Crystal	Space group	Case	Method	Remark	Result	experiment
CsInO2	I-42d	-	r²SCAN	-	hole self-trapping energy 0.43 eV; depth of the self-trapped hole's level 1.43 eV	-
GaSb, doped with 10^18.85 cm⁻³ Zn, grown at 700 °C with anion share 1	-	-	VASP (PBEsol)	in holes, at the solubility limit	log10 of the doping limit per cm³ 20.81	-
RuOs<sub>3</sub>B<sub>4</sub>	P-6m2	-	r²SCAN	-	density 14.47 g/cm³; energy above competing phases -2 meV/atom; cohesive energy 7.22 eV/atom; states at Fermi level 0.24 per eV per atom	-
Na<sub>3</sub>InV<sub>2</sub>O<sub>8</sub>	C2/m	-	r²SCAN	-	formation energy -2.37 eV per atom	-
Al<sub>3</sub>GaAs<sub>4</sub> region 0.8 µm thick with a doping level of 1 × 10¹⁵ cm⁻³	-	-	PBEsol	-	energy above the binaries 3.2 meV per atom	-
BaCuTeF	P4/nmm	-	r²SCAN	-	calculated least direct gap 1.23 eV	band gap 2.3 eV (P4/nmm, 298 K, bulk)
Ru: the Ru(0001) surface with 2 O and 1 H added, structure 1f3bbc	-	-	r²SCAN	-	energy from the start -0.43 eV	-
CsLuTe<sub>2</sub>	P-3m1	(10-11) face	r2SCAN+rVV10	may be polar	surface energy 0.57 J/m²	-
magnesium-doped GaAs with a dopant concentration of 10^17.3 cm⁻³, annealed at 600 °C after growth at 770 °C, an anion share of 0.37 and a hydrogen partial pressure of 10^−4 bar	-	-	HSE (33% exact exchange) defect energies in mass action	in holes, at the solubility limit	log10 of the doping limit per cm³ 18.55	-
CsBaPt<sub>4</sub>	F-43m	-	PBE	-	net magnetic moment 0.00 μB per atom	-
K2NaAlP2	Ibam	-	r²SCAN	-	electronic permittivity by r2SCAN 5.21	-
Y<sub>4</sub>Zr<sub>3</sub>O<sub>12</sub>	P-1	-	r2SCAN+rVV10	-	net magnetic moment 0.00 μB per atom	-